Computed values

* monoclinic GaAuLa6 [#12], substitutional indium on the gallium site, 1 out of 4: r2SCAN (remark: doubtful: the cells may differ in a second way, such as a distortion that only some of them made, so their differences needn't come from the stated change) unit-cell edge length a 7.691 angstrom, length of lattice vector b 7.747 angstrom, length of lattice vector c 9.386 angstrom, volumetric strain based on volume per atom 2.988 %
* orthorhombic BaMnF4 (barium manganese fluoride) [#36], substitutional chromium on the manganese site, 1 out of 4: HSE06 (remark: not the ground state) unit-cell edge length a 4.174 angstrom, length of lattice vector b 15.26 angstrom, length of lattice vector c 6.098 angstrom, average nearest-neighbor distance at the 6-coordinate dopant site 2.131 angstrom, volumetric strain based on volume per atom -0.288 %
* tetragonal SnS2 (tin(IV) sulfide) [#141], substitutional chlorine on the sulfur site, 1 out of 16: PBEsol unit-cell edge length a 7.346 angstrom, length of lattice vector c 10.32 angstrom, average nearest-neighbor distance at the 3-coordinate dopant site 2.762 angstrom, volumetric strain based on volume per atom 0.340 %
* tetragonal Zn4Cu3Ru [#123], substitutional silver on the zinc site, 1 out of 16: r2SCAN unit-cell edge length a 3.927 angstrom, length of lattice vector c 6.651 angstrom, average nearest-neighbor distance at the 12-coordinate dopant site 2.686 angstrom, volumetric strain based on volume per atom 1.021 %
* tetragonal Sc2La5Mg [#107]: PBEsol unit-cell edge length a 6.967 angstrom, length of lattice vector c 9.881 angstrom
* YRuSi [P4/nmm]: r2SCAN unit-cell edge length a 4.207 angstrom, length of lattice vector c 6.504 angstrom
* K2AgSb [Cmcm]: r2SCAN unit-cell edge length a 10.47 angstrom, length of lattice vector b 8.359 angstrom, length of lattice vector c 6.270 angstrom
* triclinic Sb2SnSe5 [#1]: r²SCAN+D3(BJ) unit-cell edge length a 6.545 angstrom, length of lattice vector b 6.846 angstrom, length of lattice vector c 7.016 angstrom
* monoclinic Pd2Pt6Ca2P [#8]: r2SCAN unit-cell edge length a 5.344 angstrom, length of lattice vector b 17.41 angstrom, length of lattice vector c 4.253 angstrom
* orthorhombic Pd3Y4Ge [#25]: r2SCAN unit-cell edge length a 3.900 angstrom, length of lattice vector b 4.340 angstrom, length of lattice vector c 10.71 angstrom
* cubic Rb2TcCl6 (rubidium hexachlorotechnetate(IV)) [#225]: r2SCAN unit-cell edge length a 9.911 angstrom
* tetragonal NiTbBC [#129]: PBEsol unit-cell edge length a 3.509 angstrom, length of lattice vector c 7.473 angstrom
* tetragonal Cu2Pt3W [#123]: r2SCAN unit-cell edge length a 2.784 angstrom, length of lattice vector c 10.93 angstrom, volumetric mass density 17.58 g/cc, ⟨d_NN⟩ 2.661 angstrom, smallest interatomic separation 2.616 angstrom
* Pt3Bi2Se2 [I213], Pb substituting for Pt, 1 in 12: r2SCAN unit-cell edge length a 8.719 angstrom, average nearest-neighbor distance at the 2-coordinate dopant site 2.858 angstrom, volumetric strain based on volume per atom 3.929 %
* tetragonal Al4InP5 [#82]: r2SCAN unit-cell edge length a 8.783 angstrom, length of lattice vector c 5.562 angstrom
* rhombohedral Mo2W5 [#166]: r2SCAN unit-cell edge length a 4.475 angstrom, length of lattice vector c 19.17 angstrom